DFT results

GGA-PBEsol gives a neutral Sc vacancy in MgY3Sc3Se8 (R-3m) (30-atom cell) a density of states within about 0.4 eV of the Fermi energy of 0.262 states/eV per atom. GGA-PBEsol predicts that the Ti$_2$Pd$_2$GaSb(110) surface (I$\bar{4}$2d) (8.5-Å-thick slab) has a mean distance to the closest neighbouring atom of 2.522 Å, an extent of the slab's atomic coordinates along the surface normal of 6.883 Å and a smallest interatomic separation of 2.471 Å. SevenNet-l3i5 (machine-learned potential) gives a neutral Zr-on-Te antisite in a sheet of ZrTeS4 (36-atom cell, from the pure elements) an E$_f$ of -4.7 eV. vdW-DF-cx predicts that the (10-10) surface of Sc3RhAl3Si2 (P-62m) (11.4 Å film) has a density of states within about 0.2 eV of the Fermi energy of 0.440 states/eV per atom. mBEEF gives Ti$_4$S$_6$TeSe (Cm) a density of states within about 0.4 eV of the Fermi energy of 0.252 states/eV per atom. vdW-DF3-opt1 predicts that a neutral vacancy on the La sublattice (3-fold site) in La$_8$As$_5$P (I$\bar{4}$) (28 atoms/cell) has a density of states within about 0.4 eV of the Fermi energy of 0.783 states/eV per atom. HSE predicts that the CdHg$_2$Zn$_2$Te$_5$(010) surface (R3m) (4.5-Å-thick slab) has a surface energy of 0.1 J/m^2. HSE predicts that a neutral Sb vacancy (site 2 of 2) in a sheet of Sb2S3 (30-atom cell) has a calculated max. energy gap near E$_F$ of 0.878 eV. r²SCAN gives InGaAlP$_3$ (Pmm2) a unit-cell parameter a of 3.955 Å, a unit-cell parameter b of 3.958 Å, a c lattice constant of 16.87 Å, a theoretical density of 3.828 g/cm³, a mean distance to the closest neighbouring atom of 2.403 Å and a mean bond length at the P site for 4-fold coordination of 2.429 Å. HSE predicts that a neutral Ti-on-Zr antisite in a sheet of ZrTiI$_4$ (36 atoms/cell) has a calculated E$_{LUMO}$ − E$_{HOMO}$ of 0.547 eV. r2SCAN+SOC gives Te incorporated on the Se sublattice in Pd$_2$Se$_3$ (R$\bar{3}$c) (1 of 24 replaced) (remark: doubtful: it includes the strain energy of another functional's geometry) an energy of substitution of 0.1 eV. GGA-PBEsol predicts that Te incorporated on the Sb sublattice (site 3 of 3) in In$_8$As$_3$Sb$_5$ (P$\bar{1}$) (10% Te doping) has a unit-cell parameter a of 4.125 Å, a unit-cell parameter b of 9.322 Å, a c lattice constant of 11.15 Å, a ⟨d$_{NN}$⟩ (dopant site, 6-fold coordination) of 3.045 Å and a volume change per atom of 0.323 %. PET-MAD-S 1.6 (machine-learned potential) predicts that the Ti$_6$PtTe$_2$(10$\bar{1}$0) surface (P$\bar{6}$2m) (18.7-Å-thick slab) has a surface energy of 1.3 J/m^2. r²SCAN gives a neutral vacancy on the Pt sublattice in PtZn$_3$ (Pm$\bar{3}$m) (Zn-rich limit, 32-atom supercell) an E$_f$ of 0.2 eV. AM05 gives the Pt$_3$Au(110) surface (Pmmm) (9.1-Å-thick slab) (remark: doubtful: it includes the strain energy of another functional's geometry) a surface energy of 1.8 J/m^2. r²SCAN gives the Mg$_3$YZn$_3$(0001) surface (P6$_3$/m) (9.1-Å-thick slab) a calculated VBM–CBM gap of 0.0 eV.